Computed values

At the PBEsol level, a neutral Bi vacancy in EuBi2O4Br in P4/mmm (32-atom cell, from the pure elements) shows a ΔEf of 5.43 eV. According to HSE06, a neutral Zn-on-Ti antisite defect (site 1 of 3) in Ti5Ru6Zn in Immm, no. 71 (24-atom cell, from the pure elements) (remark: doubtful: it includes the strain energy of another functional's geometry) has a ΔEf of 2.22 eV. According to MACE-MPA-0 (machine-learned potential), a neutral Ce vacancy in CeCo3B2 in P6/mmm, no. 191 (36-atom cell, from the pure elements) (remark: doubtful) has a ΔEf of 2.69 eV. According to r2SCAN, a neutral As-on-In antisite defect in InGa2As3 in Pmm2, no. 25 (24-atom cell, from the pure elements) has a ΔEf of 2.05 eV. At the PET-OMAD-S (machine-learned potential) level, a neutral Cu vacancy in Zr3PtCu2Al3 in P31m, no. 157 (27-atom cell, from the pure elements) shows a ΔEf of 1.58 eV. At the mBEEF level, a neutral Y vacancy (site 1 of 2) in ordered YSc1.5Al0.5N3 in Pm, no. 6 (24-atom cell, from the pure elements) (remark: doubtful: it includes the strain energy of another functional's geometry) shows a ΔEf of 8.63 eV. At the r2SCAN level, a neutral Zr-on-Nb antisite defect in ZrTi4NbN6 in P3m1, no. 156 (48-atom cell, from the pure elements) (remark: doubtful: the cells may differ in a second way, such as a distortion that only some of them made, so their differences needn't come from the stated change) shows a ΔEf of -1.47 eV. According to SevenNet-l3i5 (machine-learned potential), a neutral Te vacancy in ordered RbNa0.5Li0.5Te in P-4m2, no. 115 (24-atom cell, from the pure elements) has a ΔEf of 2.01 eV. At the PET-OMat-S (machine-learned potential) level, a neutral Te self-interstitial in Na6OTe2 in P-3m1, no. 164 (27-atom cell, from the pure elements) shows a ΔEf of 0.98 eV. According to OFR2, a neutral Nb-on-Ti antisite defect in Ti4Nb4Rh in I4/mmm, no. 139 (27-atom cell, from the pure elements) (remark: doubtful: it includes the strain energy of another functional's geometry) has a ΔEf of 0.02 eV. At the PBEsol level, a neutral N interstitial in TaW2 in I4/mmm (27-atom cell, W-rich) shows a ΔEf of -1.02 eV. According to HSE06, a neutral Ga vacancy in AuGaSe2 in P4_2/m, no. 84 (32-atom cell, from the pure elements) (remark: doubtful: it includes the strain energy of another functional's geometry) has a ΔEf of 4.05 eV. At the r²SCAN+D3(BJ)-ATM level, a neutral Te vacancy (site 3 of 4) in ordered ZnSe0.5Te0.5 in P3m1, no. 156 (48-atom cell, from the pure elements) (remark: doubtful: it includes the strain energy of another functional's geometry) shows a ΔEf of 3.64 eV. According to HSE06, a neutral Ti interstitial in TiVInC in P63mc (32-atom cell, from the pure elements) (remark: doubtful: it includes the strain energy of another functional's geometry) has a ΔEf of 5.40 eV. According to MACE-MPA-0 (machine-learned potential), a neutral Nb-on-Be antisite defect (12-fold site) in Be12Nb in I4/mmm, no. 139 (52-atom cell, Nb-rich) has a ΔEf of 3.46 eV. According to SevenNet-l3i5 (machine-learned potential), a neutral La self-interstitial in La4RhO7 in C2/m, no. 12 (36-atom cell, from the pure elements) has a ΔEf of -0.58 eV. According to OFR2, a neutral Se-on-Te antisite defect (site 1 of 2) in ordered Sc3SiTe1.5Se0.5 in P-1, no. 2 (36-atom cell, from the pure elements) (remark: doubtful: it includes the strain energy of another functional's geometry) has a ΔEf of -0.75 eV. According to HSE06+D3(BJ), a neutral vanadium vacancy (next to 6 S) in ordered WVS3.5Se0.5 in P3m1, no. 156 (36-atom cell, from the pure elements) (remark: doubtful: it includes the strain energy of another functional's geometry) has a ΔEf of 6.59 eV. At the r²SCAN+D3(BJ) level, a neutral As vacancy in YZnAsO in R-3m, no. 166 (32-atom cell, from the pure elements) (remark: doubtful) shows a ΔEf of 2.90 eV. At the MACE-MPA-0 (machine-learned potential) level, a neutral La vacancy in BaLa2Pt in R-3m, no. 166 (28-atom cell, from the pure elements) shows a ΔEf of 1.96 eV. At the PBEsol level, a neutral Cr-on-Pd antisite defect (site 4 of 5) in CrPd14Te in P4/mmm, no. 123 (32-atom cell, from the pure elements) shows a ΔEf of 0.48 eV. According to LDA, a neutral S vacancy (site 1 of 5) in Mg2Zn4S5Se in Cm, no. 8 (36-atom cell, from the pure elements) (remark: doubtful: it includes the strain energy of another functional's geometry) has a ΔEf of 4.36 eV. According to PET-MAD-S 1.6+D3(BJ) (machine-learned potential), a neutral Cd vacancy (site 6 of 6) in Cd6HgS5Se2 in R3m, no. 160 (42-atom cell, from the pure elements) has a ΔEf of 4.20 eV. According to LDA, a neutral U vacancy in NaCl-type uranium arsenide (32-atom cell, As-rich) (remark: doubtful: it includes the strain energy of another functional's geometry) has a ΔEf of 1.15 eV. According to PBEsol, a neutral Zn vacancy (9-fold site) in Zr2Zn3 in P4/mbm, no. 127 (30-atom cell, Zr-rich) has a ΔEf of 1.31 eV. At the r2SCAN level, a neutral Co vacancy in TiRuCoGe in F-43m, no. 216 (32-atom cell, from the pure elements) (remark: doubtful) shows a ΔEf of 0.28 eV. According to r²SCAN+rVV10, a neutral Zr vacancy (site 1 of 3) in Zr5Ag in P4/mmm, no. 123 (24-atom cell, Ag-rich) has a ΔEf of 2.38 eV. According to optB88-vdW, a neutral Y vacancy (next to 3 Ge and 3 Te) in Y6Ge2BiTe3 in C2/m, no. 12 (36-atom cell, from the pure elements) (remark: doubtful: it includes the strain energy of another functional's geometry) has a ΔEf of 3.90 eV. According to LDA, a neutral As vacancy in ordered AlP0.75As0.25 in Pmm2, no. 25 (32-atom cell, from the pure elements) (remark: doubtful: it includes the strain energy of another functional's geometry) has a ΔEf of 4.15 eV. According to r²SCAN+SOC, a neutral C vacancy (site 1 of 2) in Ti6TaSiC4 in P-6m2, no. 187 (48-atom cell, from the pure elements) (remark: doubtful: it includes the strain energy of another functional's geometry) has a ΔEf of 2.55 eV. At the LDA level, a neutral Si vacancy (site 3 of 3) in ordered Sn0.0625Ge0.75Si0.1875 in P3m1, no. 156 (64-atom cell, from the pure elements) (remark: doubtful) shows a ΔEf of 2.05 eV. At the PBEsol level, a neutral Y-on-Cu antisite defect (12-fold site) in YCu3Al2 in Cmmm, no. 65 (36-atom cell, from the pure elements) shows a ΔEf of 2.37 eV.